Simulation summary

Formula & Symmetry & Functional & Remark & Excess enthalpy over a mechanical mixture of Pmm2 GaInSbAs and Pmm2 GaAlSbAs [meV atom⁻¹] \\
\hline
Ga3AlIn2Sb3As3 & P1 & r2SCAN0 & doubtful: it includes the strain energy of another functional's geometry & 0.860 \\